Crystal; Symmetry; Case; Theory; Result
Au₃Ba₂Si; Pmm2; silver replacing gold (next to 2 Si), substitution level 1/12; HISS; density of states within about 0.4 eV of the Fermi level 0.437 states/eV per atom
Mg2Pd4In3; P-3m1; Au substituting for Pd (14-fold site), 1 in 16; DFT-HSE06; density of states within about 0.4 eV of the Fermi level 0.279 states/eV per atom
Ta3Nb2N5; P-6m2; neutral Ta-on-Nb antisite, 40-atom cell; r²SCAN-L; density of states within about 0.4 eV of the Fermi level 0.082 states/eV per atom
Hf3Cu; P4/mmm; -; DFT-PBEsol; density of states within about 0.4 eV of the Fermi level 0.869 states/eV per atom
HfTiSi; Pnma; neutral Ti interstitial, 24-atom cell; DFT-PBEsol; density of states within about 0.4 eV of the Fermi level 0.885 states/eV per atom
Ni₂PtFe₃Mn₂; Pm; neutral iron on the platinum site, 32-atom supercell; optPBE-vdW; "density of states within about 0.4 eV of the Fermi level 1.180 states/eV per atom; spin polarisation near the Fermi level -26.72 %; net spin moment of the cell 67.21 μB; largest spin moment on one atom 3.241 μB"
rock-salt InAs; Fm-3m; Pt substituting for In, 1 in 16; DFT-PBEsol; density of states within about 0.4 eV of the Fermi level 0.492 states/eV per atom
HfSTe; P-3m1; Sb substituting for Te, 1 in 8; optB88-vdW; density of states within about 0.4 eV of the Fermi level 0.295 states/eV per atom